Computed values

Calculations on the neutral v_Si defect (site 1 of 2) in GeSi₂N₄ in Cc, No. 9 (28-atom cell, from the pure elements) with LDA (remark: doubtful: it includes the strain energy of another functional's geometry) yield a formation energy of 10.66 eV. Calculations on the neutral v_Al defect in C15 ScAl₂ (24-atom cell, Sc-rich) with PBE yield a formation energy of 1.13 eV. Calculations on the neutral Sn_Te defect (next to 3 Pb and 3 Sn) in PbCdSnTe₃ in P3m1, No. 156 (24-atom cell, from the pure elements) with LDA (remark: doubtful) yield a formation energy of 1.30 eV. Calculations on a neutral Nb-on-Al antisite (next to 8 Al, 2 Nb and 2 W) in NbWAl6 in P4/mmm (32-atom cell, from the pure elements) with MS2 (remark: doubtful: it includes the strain energy of another functional's geometry) yield a formation energy of 1.05 eV. With r²SCAN+SOC, we obtain for the neutral v_C defect in TaNbC₂ in R3̄m, No. 166 (28-atom cell, from the pure elements) (remark: doubtful: it includes the strain energy of another functional's geometry) a formation energy of 0.51 eV. Calculations on the neutral v_Se defect (site 3 of 4) in W₃MoSe₈ in P6̄m2, No. 187 (36-atom cell, from the pure elements) with SevenNet-l3i5 (machine-learned potential) (remark: doubtful: it includes the strain energy of another functional's geometry) yield a formation energy of 2.36 eV. Calculations on the neutral Liᵢ defect in spinel iron(II) chromite (28-atom cell, from the pure elements) with r²SCAN+rVV10 (remark: doubtful: it includes the strain energy of another functional's geometry) yield a formation energy of 0.46 eV. With PET-OMat-S (machine-learned potential), we obtain for the neutral Nᵢ defect in HfTiN₂ in P4/mmm, No. 123 (32-atom cell, from the pure elements) a formation energy of 2.46 eV.